DFT results

1. ordered GaTe<sub>0.5</sub>S<sub>0.5</sub> [P6<sub>3</sub>mc, no. 186], +0.8% biaxial strain in the (0001) plane: r2SCAN+D3(BJ) energy difference ΔE with respect to the unstrained lattice 1.135 meV atom⁻¹, average of the two in-plane principal stresses (tension taken as positive) 0.865 GPa